Simulation summary

rev-vdW-DF2 run on saddle point for N migration into the Al-terminated (100) surface of RuAl, N overlayer of areal density 5.6 nm⁻² (4 atoms per cell), most weakly held atom between its optimal sites on the surface and no more than 2.15 Å beneath it, remainder left adsorbed (remark: the saddle leads to a state with another adatom moved) finished: frozen-host vibration frequency of the nitrogen atom for the harder of its two modes transverse to the path = 727 cm^-1